Computed values

amorphous In2O3 (a-In2O3), In atom (with a share of the trapped electrons; neighbours O at 2.08, 2.13, 2.17 and 2.59 Å; nearest metal In at 2.89 Å; 1.43 Å from the defect) at an O vacancy with one H 3.3 Å away (charge -1; as H on metal; the missing O was bonded to 3 In; the metals nearest to the vacant site are In at 1.4 Å, In at 1.9 Å, In at 2.3 Å, In at 3.1 Å and In at 3.8 Å)
functional: DFT (r2SCAN)
remark: not checked against measurements; a learned potential made the glass; metals trap two of the electrons, and in HSE06 such forms are almost never as stable as charge +1; without the cell's charged background, about 0.2 eV higher per unit of positive charge; with the core hole its sign may differ
initial-state In 1s core-level binding energy shift relative to the In average in the defect-free film: 0.46 eV
defect-induced initial-state shift in the In 1s binding energy of the same atom: 0.25 eV